Computed values

With PET-OMat-S (machine-learned potential), we obtain for orthorhombic ordered Sn0.5Si0.5O2 (Cmmm, no. 65) an atomic volume of 10.2 Å3/atom. Calculations on hexagonal silica (P6322, no. 182) (-1.5% biaxial strain in the (11-20) plane) with HSE06@PBE (remark: doubtful: the cell may not be fully relaxed) yield a calculated energy gap of 7.27 eV. Experimentally, unstrained SiO2 (phase not stated) has a band gap of 8.95 eV. Calculations on cubic Be2Si (Fm-3m, no. 225) (-1% biaxial strain in the (001) plane) with DFT (LDA) yield an electronic density of states near the Fermi level (within about 0.2 eV) of 0.130 states/eV per atom, a total energy per atom referenced to zero strain of 0.966 meV per atom and a ⟨σ_∥⟩ (tension positive) of -1.324 GPa. Calculations on cubic perovskite lead titanate (started as Pm-3m) with DFT-PBEsol yield a structural energy difference relative to the I4/m form of -3.89 meV per atom. With rev-vdW-DF2, we obtain for NaBiF6 (Fm-3m) (remark: doubtful) a reciprocal of the direction-averaged inverse hole effective mass of 4.849 m₀. With PBE+D3(BJ), we obtain for thortveitite-type indium disilicate (+0.75% biaxial strain in the (100) plane) (remark: doubtful) a reciprocal of the direction-averaged inverse hole effective mass of 2.081 m₀. Calculations on cubic AuBi3 (Fm-3m, no. 225) with DFT-PBE yield an atomic volume of 28.6 Å3/atom. With MACE-MPA-0 (machine-learned potential), we obtain for monoclinic Cd4SbB3O10 (Cm, no. 8) (-2% biaxial strain in the (010) plane) an atomic volume of 12.5 Å3/atom.